{"compound": "CdAlNpO6", "space_group": "P-31c, trigonal", "method": "r2SCAN + spin-orbit coupling", "spin-orbit-induced spin splitting in the valence band [meV]": 0.00, "k-linear spin-splitting coefficient of the valence band [eV Å]": 0.00, "spin splitting ΔCB [meV]": 0.00, "linear spin-splitting coefficient of the conduction band [eV Å]": 0.00}
{"compound": "Ba2SrTc2N6", "space_group": "C2/m", "method": "r2SCAN + spin-orbit coupling", "spin-orbit-induced spin splitting in the valence band [meV]": 0.00, "k-linear spin-splitting coefficient of the valence band [eV Å]": 0.00, "spin splitting ΔCB [meV]": 0.00, "linear spin-splitting coefficient of the conduction band [eV Å]": 0.00}